Calculated properties

* H at the Σ9 symmetric tilt GB in fcc Ir with boundary plane (221) and tilt axis [1-10], areal solute density 1.13 atoms/nm²: RPBE (remark: the same calculation in r2SCAN missed its lab check) strongest-binding-site segregation energy, relative to the most stable site in bulk Ir (negative if bound) -0.78 eV
* Re hopping along the Ir/TiN coincidence interface (Ir(111) ∥ TiN(111), Ti-terminated), surface cell ratio 16:13, misorientation 13.9°, ε1 = 0.8% and ε2 = 0.8% in TiN: r2SCAN meta-GGA (remark: this method missed its lab check; an idealized interface; metastable, as the host can rebuild around the defect; not relaxed in its magnetic state) segregation energy from the energetically most favorable site in bulk iridium (negative if exothermic) 0.19 eV